DFT results

At the r2SCAN+rVV10 level, cubic Na3 Sb1 Te4 in P-43m shows an incompressibility of 5 GPa.
At the PBE level, β-tellurium(VI) oxide shows an incompressibility of 91 GPa.